Crystal, System, Functional, Remark, Energy relative to AbA BcB stacking [meV per unit cell], d_int (distance between the layers' facing atomic planes) [Å]
parallel bilayer of H-WTe2 midway between AbA BcB and AbA CaC stacking, "site letters run upward through the stack, cations lowercase and anions uppercase", LDA, not checked against measurements, 24.72, 3.537
"MoSSe homobilayer with atomic sequence Se-Mo-S-S-Mo-Se from the bottom, stacked midway between AbA BcB and AbA CaC", "biaxially strained by -4%, stacking written from the bottom layer up, anion sites capitalized", r2SCAN+rVV10, not checked against measurements, 13.54, 3.234